- TiO2 in the rutile structure with Sr on 1 of the Ti sites and 1 O site left vacant in 12 formula units, lowest-energy configuration found, relaxed to zero stress, space group P1, ideal rutile axes with a ≤ b, single domain at 0 K and constant strain: PBEsol (remark: the same calculation in r2SCAN+rVV10 missed its lab check; the rutile cell is probably only metastable; the rutile cell is partly reconstructed; the rutile cell can't hold a distortion that may lower it; the cell is polar, so this may be a frozen ferroelectric's response; undoped rutile TiO2 comes out much too soft) minimum eigenvalue of the total (electronic + ionic) dielectric tensor 58.2, second-largest principal static dielectric constant 62.0, largest eigenvalue of the static dielectric tensor 71.7
- perovskite-phase CaTiO3 with 1 zinc and 2 tantalum co-substituted for titanium in every 8 formula units, most favorable arrangement found, cell and ions relaxed, space group P1, pseudo-cubic axes with a ≤ b ≤ c, monodomain fixed-strain response at 0 K: LDA (remark: the same calculation in r2SCAN+rVV10 missed its lab check; the cell is polar, so this may be a frozen ferroelectric's response; r2SCAN+rVV10 overestimates undoped CaTiO3's permittivity) minimum eigenvalue of the total (electronic + ionic) dielectric tensor 53.9, second-largest principal static dielectric constant 125, largest eigenvalue of the static dielectric tensor 177
- perovskite (SrTiO3)_8 containing 4 Sr-site Nd and 4 Ti-site Al, single SQS cell, no applied stress, space group Cc, pseudocubic a ≤ b ≤ c, one domain, 0 K, clamped lattice: PBEsol (remark: the same calculation in r2SCAN+rVV10 missed its lab check; omits the quantum motion that keeps real SrTiO3 non-polar) minimum eigenvalue of the total (electronic + ionic) dielectric tensor 38.3, second-largest principal static dielectric constant 42.5, largest eigenvalue of the static dielectric tensor 55.9